{"compound": "HfZrO4", "space_group": "Pc", "system": "complex of an interstitial H atom and Hf-site Sc, net spin 0 μB at charge 0 and 1 μB at charge -1", "method": "r²SCAN", "remark": "one charge is never the lowest (negative U); one charge would lose its carrier to a band; such energies were too low in their lab check", "vertical photoionization energy (electron release from charge -1) [eV]": 0.96}
{"compound": "α-cristobalite SiO2(101) with a single-silanol density of 4.9 nm⁻²", "system": "band of the symmetric C-H stretch of CH3 bonded to N (6 modes per cell) at the reacting site after the step Ge-O-H* + Hf(NMe2)4 → Ge-O-Hf(NMe2)3* + HNMe2 (earlier: GeCl4 binds at O-H and loses Cl as HCl, then H2O replaces the grafted group's Cl with OH, releasing HCl (three times)), 1.6 nm² cell", "method": "rev-vdW-DF2", "remark": "the product may have lower forms", "mean length of the stretching bonds [Å]": 1.110}